MgAc2PbO6 [P2_1/c, #14]; r2SCAN; electron DOS effective mass 0.53 m0; effective density of states in the conduction band at 300 K 9.8e+18 cm^-3; CB1–CB2 separation 1.02 eV; hole effective mass 1.5 m0; density of states effective mass of holes 1.4 m0; effective density of states at the valence band edge at 300 K 4.2e+19 cm^-3
Ag4CuLa5 [P4/mmm, #123]; r2SCAN; L* value 77; CIE a* -5; b* 4; CIELAB chroma 7
CrMgF6 [R-3, #148]; r²SCAN+U; average Bader volume of Mg 4.5 Å^3; average Bader volume of Cr 6.3 Å^3; average Bader volume of F 14.2 Å^3
Pt5Pd2Mg [I4/mmm, #139]; r2SCAN; Im ε_inter at ħω = 0.5 eV 150; Im ε_inter at ħω = 0.75 eV 84; Im ε_inter at ħω = 1 eV 57; Im ε_inter at ħω = 1.25 eV 46; Im ε_inter at ħω = 1.5 eV 39; Im ε_inter at ħω = 2 eV 27
CdAg2Cs3Cl9 [P-3m1, #164]; r²SCAN+rVV10; average Bader volume of Cs 35.4 Å^3; average Bader volume of Ag 15.8 Å^3; average Bader volume of Cd 15.2 Å^3; average Bader volume of Cl 28.3 Å^3
Tl-1212 Cu2PrBa2TlO7; r²SCAN+U; electric field gradient Vzz at Cu -7.53 ×10²¹ V/m²; asymmetry parameter of the electric field gradient at Cu 0.00; magnitude of the Cu quadrupole coupling constant 40.0 MHz; highest Cu NQR frequency 20.0 MHz
TlSn2Cl6 [C2/m]; r²SCAN+rVV10; small-sphere absorption in water over the 400–700 nm range 12 μm²/μm³; small-sphere absorption in water over the 700–1350 nm range 11 μm²/μm³
Fe2Sr3TeO9 [P-3m1, #164]; HSE06; largest sphere-integrated Fe moment magnitude 3.88 Bohr magnetons